Formula & Case & Theory & Remark & Log10 of the rate constant in cm³ molecule⁻¹ s⁻¹ (100 °C, high-pressure limit) & Log10 of the rate constant in cm³ molecule⁻¹ s⁻¹ (200 °C, high-pressure limit) & Log10 of the rate constant in cm³ molecule⁻¹ s⁻¹ (300 °C, high-pressure limit) & Log10 of the rate constant in cm³ molecule⁻¹ s⁻¹ (400 °C, high-pressure limit) \\
\hline
the gas-phase abstraction Ru(chd)(CO)3 + OH → Ru(cyclo[CH2CHCHCHCHCH])(CO)3 + H2O & chd: 1,3-cyclohexadiene & transition-state theory with Eckart tunneling on r²SCAN-D4//ωB97X-D3(BJ) & not checked against measurements; overstated, as the saddle lies below the reactants & -9.3 & -9.6 & -10.0 & -10.3 \\
gas-phase insertion MoH2Cp2 + SiH2 → MoH(SiH3)Cp2 & - & transition-state theory with Eckart tunneling on r²SCAN-D4//ωB97X-D3(BJ) & the same calculation in ωB97M-V missed its lab check on rates; in ωB97M-V at 300 °C it's limited by collisions, so only an upper bound; overstated, as the saddle lies below the reactants; may be far slower at low pressure & -9.4 & -9.3 & -9.3 & -9.2 \\
gas-phase ligand exchange Ru(CH3)Cp(CO)2 + SiH2Cl2 → RuCpCl(CO)2 + SiH2ClCH3 & - & transition-state theory with Eckart tunneling on PW6B95-D3(BJ)//ωB97X-D3(BJ) & not checked against measurements; part of the path wasn't followed, so the barrier may be higher & -32.5 & -28.8 & -26.4 & -24.6 \\
the gas-phase ligand exchange Ni(tmeda)Cl2 + SiH2Cl2 → NiH(tmeda)Cl + SiHCl3 & tmeda: tetramethylethylenediamine & transition-state theory with Eckart tunneling on PW6B95-D3(BJ)//ωB97X-D3(BJ) & not checked against measurements & -20.6 & -19.5 & -18.8 & -18.4 \\
the gas-phase protolysis WOF4 + CH3OH → WO(CH3O)F3 + HF & - & transition-state theory with Eckart tunneling on PW6B95-D3(BJ)//ωB97X-D3(BJ) & the same calculation in ωB97M-V missed its lab check on rates & -14.7 & -14.5 & -14.4 & -14.3 \\
the gas-phase abstraction SiH2Cl2 + O → SiHCl2 + OH & - & transition-state theory with Eckart tunneling on ωB97M-V//ωB97X-D3(BJ) & - & -12.1 & -11.9 & -11.8 & -11.7 \\
the gas-phase oxidative addition Pt(CH3)2 + N2H4 → Pt(CH3)2(NH2)2 & - & transition-state theory with Eckart tunneling on ωB97M-V//ωB97X-D3(BJ) & this method missed its lab check on rates; spin-contaminated; may be far slower at low pressure & -24.0 & -22.0 & -20.6 & -19.6 \\
homogeneous gas reaction in which InCl$_3$ and Al(C$_2$H$_5$)$_3$ swap ligands to yield In(C$_2$H$_5$)Cl$_2$ and Al(C$_2$H$_5$)$_2$Cl & - & transition-state theory with Eckart tunneling on ωB97M-V//ωB97X-D3(BJ) & not checked against measurements; in ωB97M-V at 300 °C it's limited by collisions, so only an upper bound; part of the path wasn't followed, so the barrier may be higher; overstated, as the saddle lies below the reactants & -9.6 & -9.5 & -9.5 & -9.5 \\
gas-phase silylation Pt(CH3)2(cod) + Si2H6 → Pt(SiH3)(CH3)(cod) + SiH3CH3 & cod: 1,5-cyclooctadiene & transition-state theory with Eckart tunneling on PBE0-D3(BJ)//ωB97X-D3(BJ) & not checked against measurements & -25.7 & -23.6 & -22.2 & -21.2 \\
gas-phase abstraction reaction of SiHCl$_3$ with CF$_3$ to give SiCl$_3$ and CHF$_3$ & - & transition-state theory with Eckart tunneling on ωB97M-V//ωB97X-D3(BJ) & - & -16.1 & -15.6 & -15.3 & -15.0 \\
gas-phase abstraction Ir(acac)(CO)2 + CH3 → Ir(CH3C(O)CHC(CH2)O)(CO)2 + CH4 & acac: acetylacetonate & transition-state theory with Eckart tunneling on ωB97M-V//ωB97X-D3(BJ) & not checked against measurements & -17.9 & -17.0 & -16.3 & -15.8 \\
the gas-phase protolysis SiCl(CH3)3 + HCOOH → Si(CH3)3(OCHO) + HCl & - & transition-state theory with Eckart tunneling on PW6B95-D3(BJ)//ωB97X-D3(BJ) & the same calculation in ωB97M-V missed its lab check on rates & -29.0 & -26.1 & -24.1 & -22.7 \\